Computed values

## Ti2SSe3 [P3m1]
DFT (LDA) results
heat of formation: -1.2 eV/atom